cyclo[C(CH₂CH₃)(O)CHCHCHCH]* → EtCp* + O* on Ru(0001) by harmonic transition-state theory on rev-vdW-DF2 (remark: this method missed its lab check on barriers) -> log10 k_fwd (s⁻¹) at 200 °C 11.9, log10 k_fwd (s⁻¹) at 300 °C 12.1, log10 k_fwd (s⁻¹) at 400 °C 12.3, log10 of the site-normalized backward rate constant in s⁻¹ at unit coverages, 300 °C -1.7
decomposition of surface-bound NH₃ to surface-bound NH₂ and H on Ir(111) with 5.8 coadsorbed NH per nm², 1.03 nm² surface supercell by harmonic transition-state theory on r2SCAN+rVV10//rev-vdW-DF2 (remark: the same calculation in rev-vdW-DF2 missed its lab check on clean surfaces' barriers) -> log10 k_fwd (s⁻¹) at 200 °C 2.7, log10 k_fwd (s⁻¹) at 300 °C 4.4, log10 k_fwd (s⁻¹) at 400 °C 5.6, log10 of the site-normalized backward rate constant in s⁻¹ at unit coverages, 300 °C 6.6, common logarithm of the reaction probability per surface collision from the gas phase at 300 °C, layer blocking not included -4.9
the reaction Mo(CH2CHCH2)Cp(CO)* → MoCp(CO)* + CH2CHCH2* on Mo(110) by harmonic transition-state theory on r2SCAN+rVV10//rev-vdW-DF2 (remark: the same calculation in rev-vdW-DF2 missed its lab check on barriers) -> log10 k_fwd (s⁻¹) at 200 °C 9.9, log10 k_fwd (s⁻¹) at 300 °C 10.4, log10 k_fwd (s⁻¹) at 400 °C 10.9
CH₃CH(CH₃)CH₃* → CH₃C(CH₃)CH₃* + H* on Hf/N-terminated HfN(100) by harmonic transition-state theory on optB88-vdW//rev-vdW-DF2 (remark: the same calculation in rev-vdW-DF2 missed its lab check on barriers; the program warned about an electronic state) -> log10 k_fwd (s⁻¹) at 200 °C -1.6, log10 k_fwd (s⁻¹) at 300 °C 0.8, log10 k_fwd (s⁻¹) at 400 °C 2.5, log10 of the site-normalized backward rate constant in s⁻¹ at unit coverages, 300 °C -2.6, base-10 logarithm of the reactive sticking coefficient at 300 °C -10.5
reaction Ti(CH3NCH2)* → Ti* + CH3NCH2* on Si-terminated TiSi(210) (axes b < c < a) by harmonic transition-state theory on r2SCAN+rVV10//rev-vdW-DF2 (remark: the same calculation in rev-vdW-DF2 missed its lab check on barriers) -> log10 k_fwd (s⁻¹) at 200 °C 0.6, log10 k_fwd (s⁻¹) at 300 °C 2.8, log10 k_fwd (s⁻¹) at 400 °C 4.4, log10 of the site-normalized backward rate constant in s⁻¹ at unit coverages, 300 °C 9.2
SiHCl* → SiCl* + H* on the Si-terminated CoSi₂(111) surface by harmonic transition-state theory on r2SCAN+rVV10//rev-vdW-DF2 (remark: the same calculation in rev-vdW-DF2 missed its lab check on barriers) -> log10 k_fwd (s⁻¹) at 200 °C 4.3, log10 k_fwd (s⁻¹) at 300 °C 5.9, log10 k_fwd (s⁻¹) at 400 °C 7.0, log10 of the site-normalized backward rate constant in s⁻¹ at unit coverages, 300 °C 2.7
reaction Ru(acac)2(CO)* → Ru(acac)2* + CO* on Ru/Si-terminated CsCl-type RuSi(110), acac: acetylacetonate by harmonic transition-state theory on optB88-vdW//rev-vdW-DF2 (remark: the same calculation in rev-vdW-DF2 missed its lab check on barriers) -> log10 k_fwd (s⁻¹) at 200 °C 2.7, log10 k_fwd (s⁻¹) at 300 °C 4.6, log10 k_fwd (s⁻¹) at 400 °C 6.0, log10 of the site-normalized backward rate constant in s⁻¹ at unit coverages, 300 °C 2.7
CH₂CH* → CH₂C* + H* step on the Ni-terminated δ-Ni₂Si(100) slab (axes b < a < c) by harmonic transition-state theory on RPBE//rev-vdW-DF2 -> log10 k_fwd (s⁻¹) at 200 °C 4.2, log10 k_fwd (s⁻¹) at 300 °C 5.9, log10 k_fwd (s⁻¹) at 400 °C 7.0, log10 of the site-normalized backward rate constant in s⁻¹ at unit coverages, 300 °C 7.8
dissociation of adsorbed RhCl(PF₃)₂ into adsorbed Rh(PF₃)₂ and Cl on H-precovered Rh(111) (12.7 H atoms per nm²), 1.57 nm² surface supercell by harmonic transition-state theory on optB88-vdW//rev-vdW-DF2 (remark: the same calculation in rev-vdW-DF2 missed its lab check on clean surfaces' barriers; may be too fast, as any rise to the separated fragments isn't counted) -> log10 k_fwd (s⁻¹) at 200 °C 9.4, log10 k_fwd (s⁻¹) at 300 °C 10.0, log10 k_fwd (s⁻¹) at 400 °C 10.4, common logarithm of the reaction probability per surface collision from the gas phase at 300 °C, layer blocking not included 0.0
reaction Ta((CH3)3CN)(NH3)* → Ta((CH3)3CN)* + NH3* on N-terminated ε-TaN(10-11) by harmonic transition-state theory on optB88-vdW//rev-vdW-DF2 (remark: the same calculation in rev-vdW-DF2 missed its lab check on barriers; the barrier may be too low, as DFT didn't follow the whole path) -> log10 k_fwd (s⁻¹) at 200 °C 6.8, log10 k_fwd (s⁻¹) at 300 °C 7.9, log10 k_fwd (s⁻¹) at 400 °C 8.7, log10 of the site-normalized backward rate constant in s⁻¹ at unit coverages, 300 °C 5.6
C2 dissociation (C2* → 2 C*) on the mixed Al/Sc termination of Al₃Sc(111) by harmonic transition-state theory on optB88-vdW//rev-vdW-DF2 (remark: the same calculation in rev-vdW-DF2 missed its lab check on barriers; the surface itself rearranges) -> log10 k_fwd (s⁻¹) at 200 °C -0.3, log10 k_fwd (s⁻¹) at 300 °C 2.0, log10 k_fwd (s⁻¹) at 400 °C 3.7
CH₃NH* → CH₃N* + H* on the Si-terminated Mo₅Si₃(110) surface by harmonic transition-state theory on optB88-vdW//rev-vdW-DF2 (remark: the same calculation in rev-vdW-DF2 missed its lab check on barriers) -> log10 k_fwd (s⁻¹) at 200 °C 0.7, log10 k_fwd (s⁻¹) at 300 °C 2.9, log10 k_fwd (s⁻¹) at 400 °C 4.4, log10 of the site-normalized backward rate constant in s⁻¹ at unit coverages, 300 °C -1.1
the reaction NHNH* → 2 NH* on Cu(111) by harmonic transition-state theory on r2SCAN+rVV10//rev-vdW-DF2 (remark: the same calculation in rev-vdW-DF2 missed its lab check on barriers) -> log10 k_fwd (s⁻¹) at 200 °C 6.5, log10 k_fwd (s⁻¹) at 300 °C 7.6, log10 k_fwd (s⁻¹) at 400 °C 8.3, log10 of the site-normalized backward rate constant in s⁻¹ at unit coverages, 300 °C -2.3, base-10 logarithm of the reactive sticking coefficient at 300 °C 0.0
reaction Al(hfac)Cl* → Al(hfac)* + Cl* on Al-terminated θ-CuAl2(001), hfac: hexafluoroacetylacetonate by harmonic transition-state theory on r2SCAN+rVV10//rev-vdW-DF2 (remark: the same calculation in rev-vdW-DF2 missed its lab check on barriers) -> log10 k_fwd (s⁻¹) at 200 °C 1.4, log10 k_fwd (s⁻¹) at 300 °C 3.4, log10 k_fwd (s⁻¹) at 400 °C 4.9, log10 of the site-normalized backward rate constant in s⁻¹ at unit coverages, 300 °C 9.5
reaction of SiH₄* with Cl* to form SiH₃* and HCl* on Si-terminated C49-TiSi₂(021) (cell with a < c < b) by harmonic transition-state theory on rev-vdW-DF2 (remark: this method missed its lab check on barriers; DFT didn't follow the whole path) -> 200 °C forward rate constant per site at unit coverages, log10(k/s⁻¹) 3.2, 300 °C forward rate constant per site at unit coverages, log10(k/s⁻¹) 4.9, 400 °C forward rate constant per site at unit coverages, log10(k/s⁻¹) 6.0, log10 of the site-normalized backward rate constant in s⁻¹ at unit coverages, 300 °C 8.6
surface reaction SiH₃N(CH₃)₂* → SiH₂N(CH₃)₂* + H* on the Si-terminated IrSi(011) surface (axes b < a < c) by harmonic transition-state theory on RPBE//rev-vdW-DF2 (remark: a pose with a barely broken bond is lower; it probably has a faster way to split; the saddle is mainly another motion than the bond's breaking) -> log10 k_fwd (s⁻¹) at 200 °C 10.7, log10 k_fwd (s⁻¹) at 300 °C 10.9, log10 k_fwd (s⁻¹) at 400 °C 11.0
reaction cyclo[CH2CH2CHCHCH]* → CpH* + H* on Si-terminated MnP-type RhSi(011) (axes b < a < c) by harmonic transition-state theory on rev-vdW-DF2 (remark: this method missed its lab check on barriers) -> log10 k_fwd (s⁻¹) at 200 °C 5.7, log10 k_fwd (s⁻¹) at 300 °C 7.1, log10 k_fwd (s⁻¹) at 400 °C 8.1, log10 of the site-normalized backward rate constant in s⁻¹ at unit coverages, 300 °C 5.7
the reaction CH2CNCH2* → CH2CN* + CH2* on Si-terminated NiSi2(111) by harmonic transition-state theory on r2SCAN+rVV10//rev-vdW-DF2 (remark: the same calculation in rev-vdW-DF2 missed its lab check on barriers) -> log10 k_fwd (s⁻¹) at 200 °C 4.0, log10 k_fwd (s⁻¹) at 300 °C 5.8, log10 k_fwd (s⁻¹) at 400 °C 7.1, log10 of the site-normalized backward rate constant in s⁻¹ at unit coverages, 300 °C 5.0
bond scission of adsorbed CHCHCHCHCCHC that gives CCHCHCHCCHC* and H* on nickel (111) by harmonic transition-state theory on rev-vdW-DF2 (remark: this method missed its lab check on barriers) -> log10 k_fwd (s⁻¹) at 200 °C 8.9, log10 k_fwd (s⁻¹) at 300 °C 9.7, log10 k_fwd (s⁻¹) at 400 °C 10.3, log10 of the site-normalized backward rate constant in s⁻¹ at unit coverages, 300 °C 8.2
decomposition of adsorbed CH₂C(C)NC to adsorbed CH₂CC and adsorbed CN on Co/Si-terminated CoSi(100) by harmonic transition-state theory on RPBE//rev-vdW-DF2 -> log10 k_fwd (s⁻¹) at 200 °C 4.9, log10 k_fwd (s⁻¹) at 300 °C 6.6, log10 k_fwd (s⁻¹) at 400 °C 7.7, log10 of the site-normalized backward rate constant in s⁻¹ at unit coverages, 300 °C 7.2
surface reaction CH₃CH(C)NC(CH₃)NCH(CH)CH₃_ads → CH₃CH(CH)NC(CH₃)N_ads + CH₃CHC_ads over Co(0001) by harmonic transition-state theory on r2SCAN+rVV10//rev-vdW-DF2 (remark: the same calculation in rev-vdW-DF2 missed its lab check on barriers; its magnetic state may differ from rev-vdW-DF2's) -> log10 k_fwd (s⁻¹) at 200 °C 11.3, log10 k_fwd (s⁻¹) at 300 °C 11.6, log10 k_fwd (s⁻¹) at 400 °C 11.9, log10 of the site-normalized backward rate constant in s⁻¹ at unit coverages, 300 °C 2.3
Ti(CH₂)* → Ti* + CH₂* step on nitrogen/titanium-terminated TiN(100) by harmonic transition-state theory on rev-vdW-DF2 (remark: this method missed its lab check on barriers) -> log10 k_fwd (s⁻¹) at 200 °C -8.3, log10 k_fwd (s⁻¹) at 300 °C -4.8, log10 k_fwd (s⁻¹) at 400 °C -2.5, log10 of the site-normalized backward rate constant in s⁻¹ at unit coverages, 300 °C 10.6
SiClF* → SiCl* + F* on the Si-terminated TaSi₂(101̄2) surface by harmonic transition-state theory on RPBE//rev-vdW-DF2 (remark: the surface itself rearranges) -> log10 k_fwd (s⁻¹) at 200 °C 6.6, log10 k_fwd (s⁻¹) at 300 °C 7.5, log10 k_fwd (s⁻¹) at 400 °C 8.2, log10 of the site-normalized backward rate constant in s⁻¹ at unit coverages, 300 °C 5.4
TaCl₄* → TaCl₃* + Cl* on the Al-terminated Al₃Ta(110) surface by harmonic transition-state theory on rev-vdW-DF2 (remark: this method missed its lab check on barriers; the program warned about an electronic state) -> log10 k_fwd (s⁻¹) at 200 °C 7.5, log10 k_fwd (s⁻¹) at 300 °C 8.5, log10 k_fwd (s⁻¹) at 400 °C 9.2